Computed values

compound	symmetry	case	functional	result
Ti4AlSi2N8	R3m, no. 160	wavelength: 555, thickness: 200	PBEsol	plasma energy (minimum over polarisation directions) 0.08 eV; middle principal plasma frequency normalised by the highest 1; transparency bandwidth above the lowest plasmon energy 0.04 eV; reflectivity at 555 nm 15 %; negative of the ratio of the real to the imaginary part of the permittivity at 555 nm 0.00; L* value 46
Ir6La4O19	I23, no. 197	wavelength: 633, thickness: 10	PBEsol	plasma energy (minimum over polarisation directions) 1.50 eV; middle principal plasma frequency normalised by the highest 0.96; reflectivity at 633 nm 14 %; negative of the ratio of the real to the imaginary part of the permittivity at 633 nm 0.00; L* value 51; a* -4
Ba5Bi6O18	P321	-	r²SCAN	plasma energy (minimum over polarisation directions) 3.59 eV; middle principal plasma frequency normalised by the highest 0.98; solar-weighted absorptance of a planar surface 56 %; visible light transmission (VLT) at 10 nm film thickness 86 %; negative of the ratio of the real to the imaginary part of the permittivity at 633 nm 0.00; reflectivity at 633 nm 3 %
Nb3La2O9	Imma, no. 74	wavelength: 633, thickness: 10	PBEsol	plasma energy (minimum over polarisation directions) 1.82 eV; middle principal plasma frequency normalised by the highest 0.97; transparency bandwidth above the lowest plasmon energy 1.80 eV; reflectivity at 633 nm 33 %; negative of the ratio of the real to the imaginary part of the permittivity at 633 nm 0.42; L* value 45
La8Mg2P3S6	R-3m	-	r²SCAN+rVV10	plasma energy (minimum over polarisation directions) 1.28 eV; middle principal plasma frequency normalised by the highest 1; solar-weighted absorptance of a planar surface 48 %; visible light transmission (VLT) at 200 nm film thickness 4 %; negative of the ratio of the real to the imaginary part of the permittivity at 555 nm 0.00; reflectivity at 555 nm 12 %
Na4NbO4	I-42m	-	r²SCAN	plasma energy (minimum over polarisation directions) 2.51 eV; middle principal plasma frequency normalised by the highest 1; solar-weighted absorptance of a planar surface 69 %; visible light transmission (VLT) at 10 nm film thickness 91 %; negative of the ratio of the real to the imaginary part of the permittivity at 633 nm 0.10; reflectivity at 633 nm 24 %
Hf2MgN3	P-3m1, no. 164	-	r²SCAN	plasma energy (minimum over polarisation directions) 2.31 eV; middle principal plasma frequency normalised by the highest 1; solar-weighted absorptance of a planar surface 53 %; visible light transmission (VLT) at 10 nm film thickness 58 %; negative of the ratio of the real to the imaginary part of the permittivity at 633 nm 0.13; reflectivity at 633 nm 43 %
Cu8Nd7O16	I4/mmm, no. 139	-	r²SCAN	plasma energy (minimum over polarisation directions) 2.37 eV; middle principal plasma frequency normalised by the highest 1; solar-weighted absorptance of a planar surface 63 %; visible light transmission (VLT) at 10 nm film thickness 84 %; negative of the ratio of the real to the imaginary part of the permittivity at 633 nm 0.00; reflectivity at 633 nm 11 %
cubic perovskite SrNbO3	Pm-3m	-	r²SCAN	plasma energy (minimum over polarisation directions) 4.81 eV; middle principal plasma frequency normalised by the highest 1; solar-weighted absorptance of a planar surface 34 %; visible light transmission (VLT) at 200 nm film thickness 29 %; negative of the ratio of the real to the imaginary part of the permittivity at 555 nm 0.13; reflectivity at 555 nm 33 %
Bi4Ba3KO12	P-42m, no. 111	-	r²SCAN+rVV10	plasma energy (minimum over polarisation directions) 3.81 eV; middle principal plasma frequency normalised by the highest 0.94; solar-weighted absorptance of a planar surface 52 %; visible light transmission (VLT) at 200 nm film thickness 35 %; negative of the ratio of the real to the imaginary part of the permittivity at 555 nm 0.00; reflectivity at 555 nm 6 %
Rb3Cs8O4	P-3m1, no. 164	-	r²SCAN	plasma energy (minimum over polarisation directions) 0.38 eV; middle principal plasma frequency normalised by the highest 1; solar-weighted absorptance of a planar surface 74 %; visible light transmission (VLT) at 10 nm film thickness 83 %; negative of the ratio of the real to the imaginary part of the permittivity at 633 nm 0.00; reflectivity at 633 nm 21 %
Sm6Bi2O7	P-4m2	-	r²SCAN	plasma energy (minimum over polarisation directions) 0.01 eV; middle principal plasma frequency normalised by the highest 1; solar-weighted absorptance of a planar surface 55 %; visible light transmission (VLT) at 10 nm film thickness 94 %; negative of the ratio of the real to the imaginary part of the permittivity at 633 nm 0.00; reflectivity at 633 nm 37 %